DFT results

compound	symmetry	case	functional	remark	result
amorphous Nb$_{2}$O$_{5}$ network	-	one Ar atom, site of lowest insertion energy in one supercell, nearest atom of the unperturbed glass 2.61 Å from its center, tightest contact Ar–O 2.77 Å	PBE0-D3(BJ) on r2SCAN+rVV10 geometries	not checked against measurements; a learned potential made the glass	solution energy (from the free gas, negative if bound) 0.35 eV
additional Na atom in organosilicate glass (SiCOH) containing one CH3 group for every three Si	-	charge state 0, ground-state site in each structural model, averaged over models	r2SCAN	not checked against measurements; the glass is a bond-switching model	solution energy (against bulk Na) 0.84 eV; solution energy (against a free Na atom) -0.24 eV
excess Mo atom dissolved in methylated organosilicate (SiCOH), one –CH3 per Si	-	charge state +1, E$_{F}$ at midgap, averaged over the lowest-energy site of each cell	r2SCAN	not checked against measurements; the glass is a bond-switching model	solution energy (against bulk Mo) 4.61 eV; solution energy (against a free Mo atom) -1.00 eV
PSG with a 1:8 P:Si atomic ratio (modeled as Si$_{32}$P$_{4}$O$_{74}$)	-	one Ar atom, site of lowest insertion energy in one supercell, nearest atom of the unperturbed glass 3.02 Å from its center, tightest contact Ar–O 3.16 Å	r2SCAN+rVV10	not checked against measurements; the glass is a bond-switching model	solution energy (from the free gas, negative if bound) -0.24 eV; zero-point correction to the solution energy 0.01 eV
excess Mo atom in non-crystalline In$_{2}$O$_{3}$	-	charge state 0, ground-state site in each structural model, averaged over models	r2SCAN	not checked against measurements; a learned potential made the glass; charge or spin leaves the guest in some cells	solution energy (against bulk Mo) -0.12 eV; solution energy (against a free Mo atom) -5.73 eV
NiSi	Pnma	N in an interstitial position, ground-state configuration, N adjacent to 2 Si and 3 Ni, for NH$_{3}$ reacting to give dissolved N and free H$_{2}$	PBEsol on rescaled r2SCAN geometries	not checked against measurements	solution energy (without zero-point energy) 2.97 eV; solution energy (with zero-point energy from r2SCAN) 2.58 eV
amorphous SiO$_{2}$ (low density)	-	one H2 molecule, site of lowest insertion energy in one supercell, nearest atom of the unperturbed glass 3.11 Å from its center, tightest contact H–O 2.87 Å	PBE0-D3(BJ) on r2SCAN+rVV10 geometries	not checked against measurements; the glass is a bond-switching model	solution energy (from the free gas, negative if bound) -0.14 eV
excess Rh atom in non-crystalline Al$_{2}$O$_{3}$	-	charge state +2, E$_{F}$ at midgap, averaged over the lowest-energy site of each cell	DD-PBE0 on r2SCAN geometries	not checked against measurements; a learned potential made the glass	solution energy (against a free Rh atom) -1.94 eV
excess Li atom in non-crystalline TiO$_{2}$	-	charge state +1, E$_{F}$ at midgap, averaged over the lowest-energy site of each cell	r2SCAN	not checked against measurements; a learned potential made the glass	solution energy (against bulk Li) -3.79 eV; solution energy (against a free Li atom) -5.37 eV
extra In atom in ordinary-density amorphous SiO$_{2}$ built by bond switching	-	charge state 0, ground-state site in each structural model, averaged over models	PBEsol on r2SCAN geometries	not checked against measurements; the glass is a bond-switching model	solution energy (against bulk In) 2.46 eV; solution energy (against a free In atom) -0.27 eV
Mo dissolved interstitially in low-k organosilicate glass (SiCOH) with two CH3 groups for every three Si	-	charge state +1, E$_{F}$ at midgap, averaged over the lowest-energy site of each cell	HSE06 on r2SCAN geometries	not checked against measurements; the glass is a bond-switching model	solution energy (against a free Mo atom) -1.28 eV
Ta	Im$\bar{3}$m	Ru in an interstitial position	PBEsol on r2SCAN geometries	not checked against measurements	solution energy (against bulk Ru) 3.45 eV
excess Ir atom in non-crystalline Si$_{3}$N$_{4}$	-	charge state +2, E$_{F}$ at midgap, averaged over the lowest-energy site of each cell	r2SCAN+rVV10 on r2SCAN geometries	not checked against measurements; a learned potential made the glass; the guest binds to a flaw of the glass in some cells	solution energy (against bulk Ir) 4.32 eV; solution energy (against a free Ir atom) -3.25 eV
Mo2C	Pbcn	Co on C's site	optB86b-vdW on r2SCAN geometries	not checked against measurements	solution energy (against bulk Co and diamond) 3.85 eV
TiAl$_{3}$	I4/mmm	substitutional Ga on the Ti site, rich conditions defined by equilibrium with the elemental solids or by vacancy formation energies falling to zero, other intermetallic or compound phases disregarded	r2SCAN	not checked against measurements	solution energy (Ti-rich, Ga from bulk Ga) 2.68 eV; solution energy (Al-rich, Ga from bulk Ga) 0.93 eV
Nb$_{4}$N$_{3}$	I4/mmm	Cu in an interstitial position	PBEsol on r2SCAN geometries	not checked against measurements	solution energy (against bulk Cu) 2.74 eV
porous OSG (SiCOH) with CH3/Si = 2/3 (Si$_{27}$C$_{18}$O$_{45}$H$_{54}$ cell)	-	one CO2 molecule, site of lowest insertion energy in one supercell, nearest atom of the unperturbed glass 2.83 Å from its center, tightest contact O–H 2.72 Å	rev-vdW-DF2 on r2SCAN+rVV10 geometries	not checked against measurements; the glass is a bond-switching model	solution energy (from the free gas, negative if bound) -0.34 eV
Rh	Fm$\bar{3}$m	vacancy-trapped chlorine, Cl neighboring 12 Rh, incl. vacancy formation, μ_Cl from HCl with H$_{2}$ as product	r2SCAN+rVV10 on rescaled r2SCAN geometries	not checked against measurements	solution energy (without zero-point energy) 3.60 eV; solution energy (with zero-point energy from r2SCAN) 3.58 eV
RuAl	Pm$\bar{3}$m	N bound to the Ru vacancy, N coordinated by 2 Al and 3 Ru, vacancy formation energy included, N from NH$_{3}$ releasing H$_{2}$, removed Ru referenced to elemental Ru	RPBE on rescaled r2SCAN geometries	not checked against measurements	solution energy (without zero-point energy) 3.09 eV; solution energy (with zero-point energy from r2SCAN) 2.69 eV
excess Al atom in non-crystalline Si$_{4}$O$_{5}$N$_{2}$	-	charge state 0, ground-state site in each structural model, averaged over models	DD-PBE0 on r2SCAN geometries	not checked against measurements; a learned potential made the glass; charge or spin leaves the guest in some cells	solution energy (against a free Al atom) -3.22 eV
Al$_{3}$Sc	Pm$\bar{3}$m	substitutional In on the Sc site	optB86b-vdW on r2SCAN geometries	not checked against measurements	solution energy (against bulk In and bulk Sc) 3.53 eV
hydrogenated amorphous silicon carbonitride (SiCN:H) with 39% H (modelled as Si36N22C28H54)	-	one Ar atom, at one cell's lowest site, centred 2.36 Å from the nearest atom of the undisturbed glass, closest contact Ar to H 2.39 Å	r2SCAN on r2SCAN+rVV10 geometries	not checked against measurements; the glass is a bond-switching model	solution energy (from the free gas, negative if bound) 0.10 eV
Ti	P6$_{3}$/mmc	F in an interstitial position, preferred site, F with 6 Ti nearest neighbors, HF as F source and H$_{2}$ as by-product	PBEsol on rescaled r2SCAN geometries	not checked against measurements	solution energy (without zero-point energy) -0.75 eV; solution energy (with zero-point energy from r2SCAN) -0.80 eV
extra Li atom in organosilicate glass (SiCOH), CH$_{2}$ bridge fraction 25%	-	charge state +1, E$_{F}$ at midgap, averaged over the lowest-energy site of each cell	r2SCAN+rVV10 on r2SCAN geometries	not checked against measurements; the glass is a bond-switching model	solution energy (against bulk Li) -1.19 eV; solution energy (against a free Li atom) -2.81 eV